With r2SCAN+U, we obtain for La3SmFe4O12 (space group Pm) a compression modulus of 179 GPa.
Calculations on Y2HgTl (space group Fm-3m) with DFT (r2SCAN) yield a compression modulus of 68 GPa.
Calculations on AuPd3Mg2 (space group P21/m) with r2SCAN+rVV10 yield a compression modulus of 132 GPa.
With DFT (r2SCAN), we obtain for CuKO (space group I4/mmm) a compression modulus of 35 GPa.
With DFT (r2SCAN), we obtain for GeAs2Te4 (space group R-3m) a compression modulus of 27 GPa.
With r2SCAN+rVV10, we obtain for C3AsN3F8 (space group C2/c) a compression modulus of 13 GPa.
Calculations on Pb2VO8Se2Cl (space group P21) with DFT (r2SCAN) yield a compression modulus of 41 GPa.
With r2SCAN+rVV10, we obtain for ZnAgTb2 (space group P4/mmm) a compression modulus of 71 GPa.
With DFT (r2SCAN), we obtain for HfLu3N4 (space group Cmmm) a compression modulus of 212 GPa.
Calculations on Mg3PuN4 (space group P2/c) with DFT (r2SCAN) yield a compression modulus of 149 GPa.
Calculations on PdCr7N16 (space group P-6m2) with DFT (r2SCAN) yield a compression modulus of 162 GPa.
Calculations on RuSr3NaO6 (space group R-3c) with DFT (r2SCAN) yield a compression modulus of 104 GPa.
Calculations on MnCo2Sn3 (space group Cmmm) with DFT (r2SCAN) yield a compression modulus of 98 GPa.
Calculations on Hf2CBi (space group P63/mmc) with DFT (r2SCAN) yield a compression modulus of 136 GPa.
Calculations on MgV4O10 (space group P21/m) with DFT (r2SCAN) yield a compression modulus of 77 GPa.
With DFT (r2SCAN), we obtain for Pd2CoLa6 (space group P21/c) a compression modulus of 33 GPa.
With DFT (r2SCAN), we obtain for Ru3Ge7 (space group Im-3m) a compression modulus of 147 GPa.
Calculations on Zr3TiSn4O12 (space group Pm) with DFT (r2SCAN) yield a compression modulus of 114 GPa.
Calculations on CaPb3 (space group Pm-3m) with DFT (r2SCAN) yield a compression modulus of 43 GPa.
With r2SCAN+rVV10, we obtain for Cd5OS4 (space group I-4) a compression modulus of 70 GPa.
Calculations on CrGaO3 (space group R-3) with DFT (r2SCAN) yield a compression modulus of 235 GPa.
Calculations on RhLaGeO (space group P4/nmm) with DFT (r2SCAN) yield a compression modulus of 94 GPa.
With DFT (r2SCAN), we obtain for delafossite ScAgO2 (space group R-3m) a compression modulus of 137 GPa.
With DFT-PBEsol, we obtain for Cd9Mg2Sr (space group I41/amd) a compression modulus of 52 GPa.
Calculations on Ag2ZnSiO4 (space group Pc) with r2SCAN+rVV10 yield a compression modulus of 115 GPa.
With r2SCAN+D4, we obtain for AlGeSe3 (space group R-3) a compression modulus of 35 GPa.
With DFT-PBEsol, we obtain for Sc5SiTe4 (space group R-3m) a compression modulus of 72 GPa.
Calculations on Bi2La4O (space group I4/mmm) with DFT (r2SCAN) yield a compression modulus of 62 GPa.
Calculations on Mg2Ru5B4 (space group Pbam) with DFT (r2SCAN) yield a compression modulus of 247 GPa.
With r2SCAN+rVV10, we obtain for Bi2CdBa (space group I4/mmm) a compression modulus of 36 GPa.
With DFT (r2SCAN), we obtain for Ir3CeB2 (space group P6/mmm) a compression modulus of 259 GPa.
Calculations on ZrAgRbS3 (space group Cmc21) with DFT (r2SCAN) yield a compression modulus of 26 GPa.